Simulation summary

| compound | symmetry | theory | interband ε2 at 0.5 eV | interband ε2 at 0.75 eV | interband ε2 at 1 eV | interband ε2 at 1.25 eV | interband ε2 at 1.5 eV | interband ε2 at 2 eV |
|---|---|---|---|---|---|---|---|---|
| Sc3Cu2Ga | P4/mmm, No. 123 | r²SCAN | 55 | 24 | 18 | 17 | 16 | 15 |